Calculations on the etch step *HfF4 + *O + HF(g) + H2O(g) → *HfF4-F + *O-H + H2O(g) (HF splitting its H-F bond over HfF4 and O, with H2O as the proton's relay) on fluorinated monoclinic HfO2(-111) surface at a F coverage of 18.3 nm⁻² (initial bond lengths at one Hf site: Hf–O 1.96, 1.98, 2.22 Å, Hf–F 2.01, 2.05, 2.14, 2.34 Å, cell area 1.31 nm²) with HSE06-D3(BJ)//r2SCAN+rVV10 (remark: not checked against measurements; a barrierless path may exist; a better way to the gas may need less; a higher saddle may lie on the way; a lower path may exist; no saddle was found; other bonds change too; the surface is metastable, as it has a lower form) yield an E_TS − E_IS of 2.47 eV. Calculations on dicarbonyl(cyclopentadienyl)(ethyl)ruthenium adsorbed on a full inhibitor layer of acetic acid (bound by AcOH + NH2* → C2H3O2* + NH3; 4.3 per nm²) on NH2/NH-terminated amorphous Si3N4 (4.3 NH2/nm², 4.3 NH/nm²) (1.16 nm² supercell, gas pressure 10 Pa) with transition-state theory on ωB97M-V//r2SCAN+rVV10 (remark: not checked against measurements; one patch of a glass that a learned potential made; the slab has a lower form; with estimated vibrations) yield a log10 of the equilibrium fractional coverage of the molecular (non-dissociated) precursor state at 250 °C, ignoring its reactions of -5.8. Calculations on SiPh(OMe)3 adsorbed on dried amorphous SiO2, with strained, exposed Si and 1.4 free OH per nm² (molecularly adsorbed at 0.69 per nm²) with RPBE-D3//r2SCAN+rVV10 (remark: the same calculation in r2SCAN+rVV10 missed its lab check; one small patch, and a learned potential made the glass; the surface is metastable, as it has a lower form; at best metastable, as a reacted form is lower in r2SCAN+rVV10) yield an electronic adsorption energy ΔE_ads, exothermic negative of -1.51 eV. Calculations on a vacant O site with NH introduced, near the interface of amorphous Al2O3 on amorphous InGaZn4O7 (0.2 Å into the a-Al2O3 from interface 1) with HSE06 (remark: one site in one model; the passivant doesn't stay bonded at the defect) yield a net spin magnetic moment in charge state -2 of 0.00 μ_B.